First-principles data

crystal & symmetry & system & theory & result \\
\hline
Y2Cu2Se & R-3m & - & DFT-HSE06 & mass per unit volume 5.99 g/cc; formation energy with respect to competing phases 32 meV atom⁻¹ \\
tetragonal intermetallic Mn4Fe2Ga3 & I4/mmm & (107) facet & DFT-r2SCAN & workfunction 4.4 eV \\
La4Sn2Sb & I-42d & - & DFT-r2SCAN & mass per unit volume 6.44 g/cc; formation energy with respect to competing phases 2 meV atom⁻¹; cohesive energy 4.61 eV/atom; DOS at the Fermi level 0.85 per eV per atom \\
tetragonal intermetallic Ni5Zn2Sn & I4/mmm & - & DFT-r2SCAN & modulus of rigidity 71 GPa; Young's modulus 189 GPa \\
tetragonal intermetallic Nb8Tc & I4/mmm & - & DFT-r2SCAN & mass per unit volume 8.85 g/cc; formation energy with respect to competing phases 0 meV atom⁻¹; cohesive energy 6.49 eV/atom; DOS at the Fermi level 1.15 per eV per atom \\
Ca4IrO6 & R-3c & - & Meep, on r2SCAN & wire-grid polarizer extinction ratio at 365 nm 2.9 dB; wire-grid transmission for the passed polarisation at 365 nm 88 % \\
Sr5Nb5O17 & Pnnm & - & Meep, on r2SCAN & wire-grid polarizer extinction ratio at 365 nm 0.4 dB; wire-grid transmission for the passed polarisation at 365 nm 96 % \\
triclinic Ca3MgFe2(CO3)6 & P-1 & - & r2SCAN+U & compression modulus 100 GPa \\